First-principles data

- amorphous Si3N4 with 4.3 NH2 and 4.3 NH per nm², etch step (*N)2SiF2 + HF(g) → (*N)SiF3 + *NH (HF breaking the Si-N back bond, with a neighbouring group of the surface as the proton's relay; once the site has reacted with 1 HF), at the Si that starts bonded to F at 1.59, F at 1.61, N at 1.73 and N at 1.75 Å, whose 1.73 Å bond breaks, 1.16 nm² cell: rev-vdW-DF2//r2SCAN+rVV10 (remark: not checked against measurements; its edge-sharing tetrahedra may be unusually reactive; one patch of a glass that a learned potential made; one site of one small amorphous model; the surface is metastable, as it has a lower form) E$_{rxn}$ (product minus isolated reactants) -0.05 eV
- SiBr$_{3}$Cl* dissociation to SiBr$_{2}$Cl* + Br* over Si-terminated HfSi(210) (lattice constants b < c < a): r2SCAN+rVV10//rev-vdW-DF2 (remark: not checked against measurements) reaction energy for separately adsorbed reactants and products -2.37 eV
- reaction Al(CH3CH(CH2)CH3)3Cl* + Ni(tmeda)Cl* → Ni(CH3CH(CH2)CH3)(tmeda)Cl* + Al(CH3CH(CH2)CH3)2Cl* on Al-terminated Ni2Al3(10-11), tmeda: tetramethylethylenediamine: rev-vdW-DF2 (remark: this method puts whole depositions too far uphill) reaction energy for separately adsorbed reactants and products 2.76 eV
- the reaction HCOOH* → CHOH* + O* on Ir(211) precovered with 1.6 (EtCp) per nm², 1.82 nm² cell: optB88-vdW//rev-vdW-DF2 (remark: not checked against measurements) reaction energy for separately adsorbed reactants and products -0.68 eV
- the reaction Al(CH3CH(CH2)CH3)F2* → Al(CH3CH(CH2)CH3)F* + F* on Al-terminated NiAl(100): rev-vdW-DF2 (remark: this method puts whole depositions too far uphill) reaction energy for separately adsorbed reactants and products 0.11 eV
- the reaction CH3CH2I* → C2H5* + I* on Rh(111) precovered with 1.9 (EtCp) per nm², 1.57 nm² cell: optB88-vdW//rev-vdW-DF2 (remark: not checked against measurements) reaction energy for separately adsorbed reactants and products -1.23 eV
- the reaction SiH3N(C(CH3)(NCH(CH3)2))(CH(CH3)2)* → iPr-amd* + SiH3* on Cu(111), iPr-amd: N,N'-diisopropylacetamidinate: optB88-vdW//rev-vdW-DF2 (remark: not checked against measurements; a lower, chelated state may have been missed) reaction energy for separately adsorbed reactants and products -0.16 eV
- otherwise H-passivated Si(001)-2×1 surface with rebonded SB steps, reaction CH3* + H* → CH4(g) (recombinative desorption) at the two atoms of the upper terrace's last dimer (Si-CH3 and Si-H), surface cell area 4.73 nm²: RPBE//r2SCAN+rVV10 (remark: not checked against measurements; a bare dimer is flat rather than buckled in some state) ΔE to the non-interacting products (reaction energy) 1.43 eV, pre-desorption reaction energy (to adsorbed products) 1.52 eV, desorption energy of the volatile product -0.09 eV
- decomposition of surface-bound NH$_{3}$ to surface-bound NH$_{2}$ and H on Mo(321) with 2.7 coadsorbed CH$_{2}$CHCH$_{2}$ per nm², 1.11 nm² surface supercell: rev-vdW-DF2 (remark: not checked against measurements) reaction energy for separately adsorbed reactants and products -1.28 eV
- hydroxylated m-ZrO$_{2}$($\bar{1}$11) (4.5 bridging OH nm⁻²), reaction O-H* + O-ZrBr3* → (O)2ZrBr2* + HBr (later ligand exchange; following O-H* + ZrBr4 → O-ZrBr3* + HBr; the grafted Zr is bonded to two O and one OH of the surface), surface cell area 1.33 nm²: ωB97M-V//r2SCAN+rVV10 (remark: not checked against measurements; may be largely strain; the initial surface has a lower form) ΔE to the non-interacting products (reaction energy) 2.05 eV, pre-desorption reaction energy (to adsorbed products) 1.45 eV
- the reaction SiCl4* → SiCl3* + Cl* on Si-terminated NiSi2(111) precovered with 5.2 Cl per nm², 1.15 nm² cell: r2SCAN+rVV10//rev-vdW-DF2 (remark: not checked against measurements) reaction energy for separately adsorbed reactants and products -0.31 eV
- surface dissociation step SiF$_{2}$N(CH$_{3}$)$_{2}$* + * → SiFN(CH$_{3}$)$_{2}$* + F* on Co/Si-terminated CoSi$_{2}$(110): r2SCAN+rVV10//rev-vdW-DF2 (remark: not checked against measurements; the surface itself rearranges) reaction energy for separately adsorbed reactants and products 0.71 eV
- GaN(10$\bar{1}$0) with each topmost Ga capped by one OH and each topmost N by one H, etch step *NH + HI(g) → I (on 1 Ga) + *NH-H (HI splitting its H-I bond), 0.99 nm² supercell: rev-vdW-DF2//r2SCAN+rVV10 (remark: not checked against measurements) E$_{rxn}$ (product minus isolated reactants) 0.93 eV
- the reaction SiF2I2* → SiFI2* + F* on Si-terminated Mo5Si3(110): optB88-vdW//rev-vdW-DF2 (remark: not checked against measurements) reaction energy for separately adsorbed reactants and products -0.83 eV
- splitting of CCHCHCCHC* into CCHCHC* + CHC* on the mixed aluminum/ruthenium-terminated RuAl(110) surface: rev-vdW-DF2 (remark: not checked against measurements) reaction energy for separately adsorbed reactants and products -0.06 eV
- surface dissociation step Hf(NH$_{3}$)Cl$_{3}$* + * → Hf(NH$_{3}$)Cl$_{2}$* + Cl* on Hf/N-terminated HfN(100): optB88-vdW//rev-vdW-DF2 (remark: this method puts whole depositions too far uphill) reaction energy for separately adsorbed reactants and products 0.01 eV